First-principles data

trigonal Sn₂Sb₂Te₄Se [P3̄m1] by HSE06+D3 => calculated lowest direct bandgap 0.14 eV, calculated band-gap energy (incl. SOC) 0.15 eV, density ρ 6.70 g/cm^3, energy relative to the most stable decomposition products 13 meV per atom
triclinic Ba₃Sb₂O₆ [P1̄] by G₀W₀@r2SCAN (with r2SCAN's spin-orbit coupling added) => smallest direct bandgap in single-shot GW (G₀W₀) with spin–orbit effects 4.73 eV, calculated minimum direct gap minus fundamental gap from G0W0 with spin-orbit coupling 0.04 eV
Cd2SnSe4 [I-4], (103) surface by r2SCAN+rVV10 (remark: may be polar) => E_surf 0.63 J/m2
monoclinic La₂O₂(O₂) [C2/m], H interstitial by derived from the study of a defect (r2SCAN, against HSE06's band edges), and from the study of self-trapping (r2SCAN, with the carrier's self-interaction removed) => energy change on substituting a proton for a hole -0.42 eV
monoclinic WGeAs [C2/m] by r2SCAN+rVV10 => shear modulus of elasticity 115 GPa, Young's modulus E 282 GPa
WNi [P21/m] by r²SCAN => shear modulus of elasticity 85 GPa, Young's modulus E 231 GPa
orthorhombic RuB₄ (120) [Pmmn] by r2SCAN+rVV10 => E_surf 2.75 J/m2
TiZn2Ge [P4/mmm] by GGA-PBEsol => density ρ 7.23 g/cm^3, energy relative to the most stable decomposition products 18 meV per atom, electronic density of states at the Fermi level N(EF) 0.30 per eV per atom